S4Sn2Zr (C2/m, monoclinic) was studied in HSE06, where its theoretical Eg^dir equals 0.80 eV and its bandgap calculated with spin–orbit coupling (SOC) equals 0.60 eV.

LaMnF6 (P21/c) was studied in r²SCAN+U, where its magnetic moment per atom equals 0.00 μB/atom.

MoNSc2 (P4mm, tetragonal) was studied in r2SCAN, where its mean atomic volume equals 15.4 Å³ per atom.

A (10-10)-oriented surface of Ca2Si (P-62m, hexagonal) was studied in r2SCAN, where its specific surface energy equals 0.74 J m⁻².